DFT results

Formula; Space group; System; Method; Result
IrGe; Pnma; element: Ge; PBEsol, harmonic; "lowest Γ-point optical phonon frequency (PBEsol, negative if imaginary) 69 cm-1; highest zone-centre vibrational frequency in PBEsol neglecting LO–TO splitting 261 cm-1; min ωph(q) over cell-doubling q (PBEsol, < 0 if imaginary) 23 cm-1; most negative imaginary-mode wavenumber calculated with the PBEsol functional (0 if none) 0 cm-1; PBEsol highest phonon frequency ω_max 261 cm-1; ⟨ωph⟩ from PBEsol 157 cm-1"
MnFe4Si3; Amm2; -; PBEsol, harmonic; "lowest Γ-point optical phonon frequency (PBEsol, negative if imaginary) 116 cm-1; highest zone-centre vibrational frequency in PBEsol neglecting LO–TO splitting 497 cm-1; min ωph(q) over cell-doubling q (PBEsol, < 0 if imaginary) 79 cm-1; most negative imaginary-mode wavenumber calculated with the PBEsol functional (0 if none) 0 cm-1; PBEsol highest phonon frequency ω_max 497 cm-1; ⟨ωph⟩ from PBEsol 265 cm-1"
Ca5ZnO6; C2/m; element: Zn; PBEsol, harmonic; "lowest Γ-point optical phonon frequency (PBEsol, negative if imaginary) 48 cm-1; highest zone-centre vibrational frequency in PBEsol neglecting LO–TO splitting 486 cm-1; min ωph(q) over cell-doubling q (PBEsol, < 0 if imaginary) 32 cm-1; most negative imaginary-mode wavenumber calculated with the PBEsol functional (0 if none) 0 cm-1; PBEsol highest phonon frequency ω_max 559 cm-1; ⟨ωph⟩ from PBEsol 278 cm-1"
TeSe3O; P1; element: Te; PBEsol, harmonic; "lowest Γ-point optical phonon frequency (PBEsol, negative if imaginary) 36 cm-1; highest zone-centre vibrational frequency in PBEsol neglecting LO–TO splitting 544 cm-1; min ωph(q) over cell-doubling q (PBEsol, < 0 if imaginary) -9 cm-1; PBEsol highest phonon frequency ω_max 650 cm-1"
Ba2Te3; P-1; -; PBEsol, harmonic; "lowest Γ-point optical phonon frequency (PBEsol, negative if imaginary) 41 cm-1; highest zone-centre vibrational frequency in PBEsol neglecting LO–TO splitting 115 cm-1; min ωph(q) over cell-doubling q (PBEsol, < 0 if imaginary) 9 cm-1; PBEsol highest phonon frequency ω_max 144 cm-1"
Ag2TiO3; C2/c; -; PBEsol, harmonic; "lowest Γ-point optical phonon frequency (PBEsol, negative if imaginary) 19 cm-1; highest zone-centre vibrational frequency in PBEsol neglecting LO–TO splitting 710 cm-1; min ωph(q) over cell-doubling q (PBEsol, < 0 if imaginary) 18 cm-1; most negative imaginary-mode wavenumber calculated with the PBEsol functional (0 if none) 0 cm-1; PBEsol highest phonon frequency ω_max 722 cm-1; ⟨ωph⟩ from PBEsol 276 cm-1"
SrCu2As2; I4/mmm; element: Sr; PBEsol, harmonic; "lowest Γ-point optical phonon frequency (PBEsol, negative if imaginary) -45 cm-1; highest zone-centre vibrational frequency in PBEsol neglecting LO–TO splitting 197 cm-1; min ωph(q) over cell-doubling q (PBEsol, < 0 if imaginary) -25 cm-1; most negative imaginary-mode wavenumber calculated with the PBEsol functional (0 if none) -45 cm-1; PBEsol highest phonon frequency ω_max 205 cm-1"
orthorhombic LaYO3; Pnma; -; PBEsol, harmonic; "lowest Γ-point optical phonon frequency (PBEsol, negative if imaginary) 62 cm-1; highest zone-centre vibrational frequency in PBEsol neglecting LO–TO splitting 604 cm-1; min ωph(q) over cell-doubling q (PBEsol, < 0 if imaginary) -28 cm-1; most negative imaginary-mode wavenumber calculated with the PBEsol functional (0 if none) -28 cm-1; PBEsol highest phonon frequency ω_max 604 cm-1"
ZrMoP; P4/nmm; -; PBEsol, harmonic; "lowest Γ-point optical phonon frequency (PBEsol, negative if imaginary) 72 cm-1; highest zone-centre vibrational frequency in PBEsol neglecting LO–TO splitting 401 cm-1; min ωph(q) over cell-doubling q (PBEsol, < 0 if imaginary) 25 cm-1; most negative imaginary-mode wavenumber calculated with the PBEsol functional (0 if none) 0 cm-1; PBEsol highest phonon frequency ω_max 412 cm-1; ⟨ωph⟩ from PBEsol 222 cm-1"
La4Bi3; I-43d; -; PBEsol, harmonic; "lowest Γ-point optical phonon frequency (PBEsol, negative if imaginary) 50 cm-1; highest zone-centre vibrational frequency in PBEsol neglecting LO–TO splitting 124 cm-1; min ωph(q) over cell-doubling q (PBEsol, < 0 if imaginary) 34 cm-1; most negative imaginary-mode wavenumber calculated with the PBEsol functional (0 if none) 0 cm-1; PBEsol highest phonon frequency ω_max 124 cm-1; ⟨ωph⟩ from PBEsol 83 cm-1"
Sc3Ga5O12; Ia-3d; -; PBEsol, harmonic; "lowest Γ-point optical phonon frequency (PBEsol, negative if imaginary) 82 cm-1; highest zone-centre vibrational frequency in PBEsol neglecting LO–TO splitting 769 cm-1; min ωph(q) over cell-doubling q (PBEsol, < 0 if imaginary) 41 cm-1; most negative imaginary-mode wavenumber calculated with the PBEsol functional (0 if none) 0 cm-1; PBEsol highest phonon frequency ω_max 769 cm-1; ⟨ωph⟩ from PBEsol 364 cm-1"
Ba3PtSb2; Pnma; element: Sb; PBEsol, harmonic; "lowest Γ-point optical phonon frequency (PBEsol, negative if imaginary) 31 cm-1; highest zone-centre vibrational frequency in PBEsol neglecting LO–TO splitting 141 cm-1; min ωph(q) over cell-doubling q (PBEsol, < 0 if imaginary) 19 cm-1; most negative imaginary-mode wavenumber calculated with the PBEsol functional (0 if none) 0 cm-1; PBEsol highest phonon frequency ω_max 143 cm-1; ⟨ωph⟩ from PBEsol 84 cm-1"
La4Cu; I4/m; -; PBEsol, harmonic; "lowest Γ-point optical phonon frequency (PBEsol, negative if imaginary) 56 cm-1; highest zone-centre vibrational frequency in PBEsol neglecting LO–TO splitting 102 cm-1; min ωph(q) over cell-doubling q (PBEsol, < 0 if imaginary) 23 cm-1; most negative imaginary-mode wavenumber calculated with the PBEsol functional (0 if none) 0 cm-1; PBEsol highest phonon frequency ω_max 118 cm-1; ⟨ωph⟩ from PBEsol 68 cm-1"